DFT results

[ωB97M-V//r²SCAN+rVV10] amorphous HfO2 with 6.7 OH per nm², reaction Mo(cht)(CO)3 → Mo(cht)(CO)2* + CO (Mo(cht)(CO)3 = tricarbonyl(cycloheptatriene)molybdenum), 1.19 nm² cell (remark: not checked against measurements; one patch of a glass that a learned potential made): reaction energy with the products still adsorbed, referenced to the separated reactants = -0.49 eV, net reaction energy with reactants and products at infinite separation = -0.24 eV, product desorption energy = 0.25 eV
[HSE06-D3(BJ)//r²SCAN+rVV10] amorphous SiO2 with 4.1 OH per nm², reaction O-H* + Ni(dmap)2 → O-Ni(dmap)* + Hdmap (Ni(dmap)2 = bis(1-dimethylamino-2-propoxo)nickel) at a full inhibitor layer of (dimethylamino)trimethylsilane (bound by SiMe3(NMe2) + H* → SiC3H9* + C2H7N; 2.8 per nm²), less one molecule per cell,, 1.45 nm² cell (remark: not checked against measurements; one patch of a glass that a learned potential made; the slab has a lower form): net reaction energy with reactants and products at infinite separation = 0.50 eV